{"formula": "WPt₁₂Ga₃", "sg": "No. 123", "xc": "r2SCAN meta-GGA", "plasma energy ħω_p [eV]": 2.42, "rms band velocity at the Fermi level [×10⁵ m/s]": 2.61, "resistivity–mean free path product (ρλ) [×10⁻¹⁶ Ω m²]": 23.7, "ω_p,min [eV]": 1.73, "largest intraband plasma frequency [eV]": 2.71, "ρλ product along the best axis [×10⁻¹⁶ Ω m²]": 19.0}
{"formula": "LaRh₂Ga₃", "sg": "No. 63", "xc": "r2SCAN meta-GGA", "plasma energy ħω_p [eV]": 3.95, "rms band velocity at the Fermi level [×10⁵ m/s]": 4.77, "resistivity–mean free path product (ρλ) [×10⁻¹⁶ Ω m²]": 15.9, "ω_p,min [eV]": 3.62, "largest intraband plasma frequency [eV]": 4.39, "ρλ product along the best axis [×10⁻¹⁶ Ω m²]": 13.3}
{"formula": "BaNbRuAs₂", "sg": "No. 119", "xc": "r2SCAN meta-GGA", "plasma energy ħω_p [eV]": 2.64, "rms band velocity at the Fermi level [×10⁵ m/s]": 3.43, "resistivity–mean free path product (ρλ) [×10⁻¹⁶ Ω m²]": 25.9, "ω_p,min [eV]": 1.03, "largest intraband plasma frequency [eV]": 3.15, "ρλ product along the best axis [×10⁻¹⁶ Ω m²]": 18.8}
{"formula": "Zn₃Cr₃O₈", "sg": "No. 166", "xc": "r²SCAN+U", "plasma energy ħω_p [eV]": 0.92, "rms band velocity at the Fermi level [×10⁵ m/s]": 1.08, "resistivity–mean free path product (ρλ) [×10⁻¹⁶ Ω m²]": 66.2, "ω_p,min [eV]": 0.81, "largest intraband plasma frequency [eV]": 1.11, "ρλ product along the best axis [×10⁻¹⁶ Ω m²]": 49.8}
{"formula": "Ti2NbSb2", "sg": "Cmc21", "xc": "r2SCAN meta-GGA", "plasma energy ħω_p [eV]": 1.73, "rms band velocity at the Fermi level [×10⁵ m/s]": 1.72, "resistivity–mean free path product (ρλ) [×10⁻¹⁶ Ω m²]": 30.9, "ω_p,min [eV]": 1.26, "largest intraband plasma frequency [eV]": 1.93, "ρλ product along the best axis [×10⁻¹⁶ Ω m²]": 25.7}
{"formula": "MgCuZn", "sg": "No. 74", "xc": "r2SCAN meta-GGA", "plasma energy ħω_p [eV]": 6.47, "rms band velocity at the Fermi level [×10⁵ m/s]": 9.89, "resistivity–mean free path product (ρλ) [×10⁻¹⁶ Ω m²]": 12.4, "ω_p,min [eV]": 6.20, "largest intraband plasma frequency [eV]": 6.71, "ρλ product along the best axis [×10⁻¹⁶ Ω m²]": 11.8}
{"formula": "VMo₄Rh₅", "sg": "No. 47", "xc": "r2SCAN meta-GGA", "plasma energy ħω_p [eV]": 6.55, "rms band velocity at the Fermi level [×10⁵ m/s]": 6.13, "resistivity–mean free path product (ρλ) [×10⁻¹⁶ Ω m²]": 7.48, "ω_p,min [eV]": 5.89, "largest intraband plasma frequency [eV]": 6.89, "ρλ product along the best axis [×10⁻¹⁶ Ω m²]": 6.62}
{"formula": "ScMgAu₂Zn₂", "sg": "No. 164", "xc": "r2SCAN meta-GGA", "plasma energy ħω_p [eV]": 5.82, "rms band velocity at the Fermi level [×10⁵ m/s]": 7.07, "resistivity–mean free path product (ρλ) [×10⁻¹⁶ Ω m²]": 10.9, "ω_p,min [eV]": 5.55, "largest intraband plasma frequency [eV]": 5.95, "ρλ product along the best axis [×10⁻¹⁶ Ω m²]": 10.5}